the (001) calcium iodide surface (space group Pnnm) (film 11.4 angstroms in thickness) was studied in SevenNet-0 (machine-learned potential), where its surface energy equals 0.23 J m-2.
Within LDA, the (10-10) surface of Mo2Ni3P (space group P63/mmc) (8.1 Å film) (remark: doubtful: it includes the strain energy of another functional's geometry) is found to have a surface energy of 3.13 J m-2.
the (100) PtNi4 surface (space group C2/m) (film 3.6 angstroms in thickness) was studied in EAM (force field), where its surface energy equals 2.38 J m-2.
Within PET-OMat-S (machine-learned potential), the (100) dinickel boride surface (space group I4/mcm) (film 4.9 angstroms in thickness) is found to have a surface energy of 2.59 J m-2.
the (311) rhodium surface (film 4.6 angstroms in thickness) was studied in MEAM (force field), where its surface energy equals 2.95 J m-2.
Within PBE, the (111) L12 hafnium trialuminide surface (space group Pm-3m) (film 16.4 angstroms in thickness) (remark: doubtful: it includes the strain energy of another functional's geometry) is found to have a surface energy of 0.95 J m-2.
Within PBEsol, the (11-20) MgBeO2 surface (space group P3m1) (film 7.5 angstroms in thickness) is found to have a surface energy of 0.72 J m-2.
Within MACE-MPA-0 (machine-learned potential), the (11-20) surface of Li5NCl2 (space group R-3m) (5.4 Å film) is found to have a surface energy of 0.46 J m-2.
Within PBE, the (11-20) AuCuSn2 surface (space group P-3m1) (film 4.3 angstroms in thickness) is found to have a surface energy of 0.61 J m-2.
Within PBEsol, the (001) surface of rock-salt LaAs (space group Fm-3m) (15.3 Å film) is found to have a surface energy of 0.65 J m-2.
The (110) surface of HfTiO4 (space group I41md) (4.7 Å film) was studied in PBEsol, where its surface energy equals 1.00 J m-2.
Within r2SCAN, the (100) zinc tin nitride surface (space group Pca21) (film 14.8 angstroms in thickness) (remark: doubtful: it includes the strain energy of another functional's geometry) is found to have a surface energy of 1.33 J m-2.
the (100) HfZrC surface (space group Pmn21) (film 10.0 angstroms in thickness) was studied in PBEsol (remark: doubtful: it includes the strain energy of another functional's geometry), where its surface energy equals 2.68 J m-2.
the (11-20) 6R-calcium disilicide surface (space group R-3m) (film 5.8 angstroms in thickness) was studied in PET-MAD-S 1.6 (machine-learned potential), where its surface energy equals 0.84 J m-2.
Within PBEsol, the (010) TiNbSi2 surface (space group Cmmm) (film 6.7 angstroms in thickness) is found to have a surface energy of 1.51 J m-2.
the (100) rutile molybdenum dioxide surface (space group P42/mnm) (film 11.7 angstroms in thickness) was studied in SevenNet-l3i5 (machine-learned potential), where its surface energy equals 1.41 J m-2.